## a-Si3N4 with an areal density of 4.3 per nm² for NH2 and 4.3 per nm² for NH, reaction N-H* + SiPh(OMe)3 → N-SiPh(OMe)2* + MeOH (SiPh(OMe)3 = trimethoxy(phenyl)silane), 1.16 nm² cell
HSE06-D3(BJ)//r²SCAN+rVV10 results
remark: r2SCAN+rVV10 missed its lab check on barriers; its edge-sharing tetrahedra may be unusually reactive; one patch of a glass that a learned potential made; the slab has a lower form
energy of the transition state with respect to the separated reactants: 0.22 eV

## amorphous SiO2 with 4.1 OH/nm², reaction O-H* + Mo(PhEt)2 → O-Mo(PhEt)(PhEt·H)* (Mo(PhEt)2 = bis(ethylbenzene)molybdenum) at a full inhibitor layer of bis(dimethylamino)dimethylsilane (bound by SiMe2(NMe2)2 + H* → SiC4H12N* + C2H7N; 2.1 per nm²), less one molecule per cell,, 1.45 nm² cell
ωB97M-V//r²SCAN+rVV10 results
remark: not checked against measurements; a lower path may exist; a spectator ligand has slipped on or left its metal; an unconfirmed saddle; one patch of a glass that a learned potential made; the reference layer relaxed to a lower form; the slab has a lower form
energy of the transition state with respect to the separated reactants: 1.69 eV
energy barrier with respect to the adsorbed state: 2.75 eV

## clean Ru(0001) surface, reaction [C4H7O2]* + Ru(EtCp)2 → EtCp* + [C4H7O2]Ru(EtCp)* (Ru(EtCp)2 = bis(ethylcyclopentadienyl)ruthenium) at a full inhibitor layer of butanoic acid (bound by nPrCOOH → C4H7O2* + ½ H2; 6.3 per nm²), 1.57 nm² cell
r²SCAN+rVV10 results
remark: not checked against measurements; a structure isn't fully relaxed; a surface atom is drawn up, over an unknown barrier; from a constrained structure, not a true saddle
energy of the transition state with respect to the separated reactants: 10.94 eV
energy barrier with respect to the adsorbed state: 11.48 eV